Simulation summary

When NiCu2Al in F-43m is calculated with RPBE, the formation energy from the elements is -0.26 eV per atom. We ran MACE-MPA-0 (machine-learned potential) on tetragonal Ba₂NbTiO₆ in P4/mmm and found that its formation energy from the elements is -3.08 eV per atom. When tetragonal LaRh₂InSn in I4mm is calculated with PBE, the formation energy from the elements is -0.53 eV per atom. We ran PBE+U on tetragonal EuGd₂Se₄ in I4̄2d and found that its formation energy from the elements is -2.16 eV per atom. We ran r²SCAN+D3(BJ) on monoclinic TiSSe in P2/m and found that its formation energy from the elements is -1.44 eV per atom. We ran LDA on rhombohedral ordered Ta₀.₅Nb₀.₅C in R3̄m and found that its formation energy from the elements is -0.68 eV per atom. When zincblende BAs is calculated with PBE, the formation energy from the elements is -0.01 eV per atom. We ran SevenNet-l3i5 (machine-learned potential) on MnFe2Pd2Ni7 in Pmm2 and found that its formation energy from the elements is -0.06 eV per atom.